First-principles data

monoclinic HfO2 in P21/c, C_{i}, spin state with total moment 1 μB for defect charge +3 and 0 μB for defect charge +2, metastable form of the defect at charge +3 by DD-r2SCAN (remark: one charge is never the lowest (negative U); such barriers missed their lab check, and real ones can be far lower) → height of the crossing point above the initial-state minimum in the configuration coordinate diagram, electron capture at q = +3 1.92 eV, E_b (Marcus), electron capture, q = +3 2.30 eV
beta-Si3N4 in P63/m, Hg on Si's site, net spin 1 μB at charge -3 and 0 μB at charge -4 by HISS (remark: it has rearranged away from the named sites; one charge is never the lowest (negative U); an unsure charge correction; such barriers missed their lab check, and real ones can be far lower) → height of the crossing point above the initial-state minimum in the configuration coordinate diagram, electron capture at q = -3 0.00 eV, E_b (Marcus), electron capture, q = -3 0.00 eV
quartz (SiO2) in P3221, B_{Si}-v_{O}, spin state with total moment 0 μB for defect charge +1 and 1 μB for defect charge 0, metastable form of the defect at charge +1 by r2SCAN meta-GGA (remark: the carrier changes its orbital on the way; one vibration describes it poorly; such barriers missed their lab check, and real ones can be far lower) → hole capture barrier E_b (classical, CCD, initial charge state q = 0) 0.07 eV, Marcus hole-capture barrier, q = 0 0.01 eV
GaN, Rh_{i}, spin state with total moment 1 μB for defect charge 0 and 0 μB for defect charge -1, metastable form of the defect at charge 0 by DD-r2SCAN (remark: from an extrapolated curve; such barriers missed their lab check, and real ones can be far lower) → hole capture barrier E_b (classical, CCD, initial charge state q = -1) 2.19 eV
alpha-Al2O3, Ru_{i}, M_tot = 1 μ_B at q = -1, M_tot = 0 μ_B at q = -2 by HSE06 hybrid DFT (remark: one charge is never the lowest (negative U); such barriers missed their lab check, and real ones can be far lower) → height of the crossing point above the initial-state minimum in the configuration coordinate diagram, electron capture at q = -1 0.00 eV, E_b (Marcus), electron capture, q = -1 0.00 eV
Si, v_{Si}, M_tot = 0 μ_B at q = +2, M_tot = 1 μ_B at q = +1 by HSE06 hybrid DFT (remark: may be wrong, to judge by measurements; from an extrapolated curve; such barriers missed their lab check, and real ones can be far lower) → height of the crossing point above the initial-state minimum in the configuration coordinate diagram, electron capture at q = +2 2.15 eV
InGaZnO4 in P2/m, Se_{O}, ordered-cation model, O site with local environment Ga×1, In×3, mean 2.15 Å, N↑ − N↓ equivalent to 0 μB at q = +4 and 1 μB at q = +3 by r2SCAN meta-GGA (remark: it has rearranged away from the named sites; one charge is never the lowest (negative U); an unsure charge correction; the carrier changes its orbital on the way; from an extrapolated curve; such barriers missed their lab check, and real ones can be far lower) → height of the crossing point above the initial-state minimum in the configuration coordinate diagram, electron capture at q = +4 0.01 eV, E_b (Marcus), electron capture, q = +4 0.04 eV, hole capture barrier E_b (classical, CCD, initial charge state q = +3) 0.25 eV, Marcus hole-capture barrier, q = +3 0.20 eV
4H-SiC, B_{C}, at a cubic (k) C lattice site, total spin moment 1 μB in the 0 charge state and 0 μB in the -1 charge state by r2SCAN meta-GGA (remark: from an extrapolated curve; such barriers missed their lab check, and real ones can be far lower) → hole capture barrier E_b (classical, CCD, initial charge state q = -1) 0.06 eV